Q: What does r2SCAN+rVV10 give for Mo vacancy in freestanding monolayer 2H-MoTe₂ (remark: such values missed their lab check)?
A: The trap level Et − Ev (+/0) is 0.13 eV, the trap depth Ec − Et (+/0) is 1.04 eV, the ε(+1/0) vs. vacuum is -4.94 eV, the trap level Et − Ev (0/-) is 0.72 eV, the trap depth Ec − Et (0/-) is 0.46 eV and the ε(0/-1) vs. vacuum is -4.36 eV.